## In$_{3}$GaAlSb$_{5}$ in R3m, rhombohedral, shear strain of +3% between the [0001] and [1-100] directions
HSE12s+SOC results
E$_{strained}$ − E$_{unstrained}$: 2.215 meV atom⁻¹
shearing stress: 0.724 GPa

## RhPt in P4/nmm, tetragonal
PBEsol+DMFT results
largest persistent d-electron local moment in the paramagnet: 0.190 μB
largest instantaneous d-electron local moment: 1.310 μB
quasiparticle mass enhancement factor m*/m$_{b}$: 1.161

## Y2ScInN4 in Cmmm, at 7.5 GPa
PBEsol on HSE06 bands with spin–orbit coupling results
remark: doubtful
orientation-averaged electron mobility at 300 K: 326.0 cm² V⁻¹ s⁻¹
one-third of the trace of the hole mobility tensor at 300 K: 99.69 cm² V⁻¹ s⁻¹

## ε-Mn$_{4}$N, at 12 GPa
PBEsol+SOC results
remark: doubtful
density of electronic states g(E) within roughly 0.2 eV on either side of the Fermi level: 1.152 states/eV per atom
maximum local spin moment: 3.547 μB
maximum on-site orbital magnetic moment (absolute value): 0.037 μB
experiment: Mn4N (perovskite type, Pm-3m) at ambient pressure: ordered moment 3.85 μB (for Mn, Mn(e) site, antiparallel to Mn(f))

## RbAuS$_{2}$ in P4/mbm, tetragonal
DFT-PBEsol results
one-third of the trace of the high-frequency dielectric tensor: 6.317
direction-averaged n(0): 2.513

## Hf3S2Se2Te2 in C2/m
rev-vdW-DF2 results
formation energy: -1.31 eV/atom

## RhPtAl$_{2}$ in Cmmm, orthorhombic
mBEEF results
formation energy: -1.21 eV/atom

## TiPt$_{2}$O$_{6}$ in P-31m, trigonal
DFT-HSE06 results
theoretical VBM–CBM gap: 2.23 eV

## CdGa$_{4}$P$_{4}$Se in R3m, rhombohedral
DFT-r2SCAN results
theoretical VBM–CBM gap: 1.68 eV

## TiVSi in P4/nmm
MVS results
density of electronic states g(E) within roughly 0.2 eV on either side of the Fermi level: 0.502 states/eV per atom

## Cr$_{2}$WRh$_{9}$ in P-3m1, trigonal
optB88-vdW results
net magnetization: 0.26 Bohr magnetons per atom

## Y3ZnCd2In6 in C2/m
DFT-r2SCAN results
formation energy: -0.49 eV/atom

## Li$_{2}$Ni$_{4}$AsP$_{3}$ in Amm2, orthorhombic
DFT-PBEsol results
average nearest-neighbor distance around As (CN = 5): 2.310 Å

## Sc$_{2}$GeSi$_{2}$ in P4/mbm, tetragonal
DFT-PBEsol results
remark: doubtful
density of electronic states g(E) within roughly 0.2 eV on either side of the Fermi level: 0.421 states/eV per atom

## RuAu in P4/nmm, tetragonal
DFT-r2SCAN results
incompressibility: 199 GPa

## Mg$_{2}$Si$_{2}$P$_{3}$Sb in C2, monoclinic
DFT-r2SCAN results
wavenumber of the lowest-lying optical phonon at the Brillouin zone centre (negative if imaginary): 99.14 cm-1

## LiCdIrH$_{6}$ in F-43m, cubic
DFT-r2SCAN results
volume: 8.7 Å³/atom

## InGeSbS in P3m1
r2SCAN+rVV10 results
volume: 28.2 Å³/atom

## delta-Pd$_{2}$Al$_{3}$ in P-3m1, trigonal, under biaxial strain of +2% in the (11-20) plane
SCAN results
remark: doubtful
E$_{strained}$ − E$_{unstrained}$: 9.908 meV atom⁻¹

## BeMg$_{4}$S$_{4}$Te in R3m, rhombohedral
evGW0@r2SCAN results
theoretical VBM–CBM gap: 2.83 eV

## Cd$_{3}$ZnSe$_{3}$Te in Cm, monoclinic, at 1.5 GPa
Stillinger-Weber (force field) results
remark: without LO-TO splitting
highest optical phonon frequency at Γ: 305 cm-1

## Ti$_{3}$Ir$_{2}$AgGaAl$_{2}$ in Amm2, orthorhombic
r2SCAN+D3(BJ)-ATM results
density of electronic states g(E) within roughly 0.2 eV on either side of the Fermi level: 0.451 states/eV per atom

## LiTiTe2 in P-3m1
DFT-PBEsol results
formation energy: -0.85 eV/atom

## Co2LiSn in Fm-3m
DFT-PBEsol results
formation energy: -0.04 eV/atom